Computed values

Within BLYP, the (100) facet of tetragonal perovskite Cl₃CsSr (7.8 Å film) is found to have a VBM depth below vacuum of 6.1 eV.
Within r2SCAN, the (010) facet of CFSr [C2/m, monoclinic] (4.1 Å film) is found to have a VBM depth below vacuum of 5.0 eV.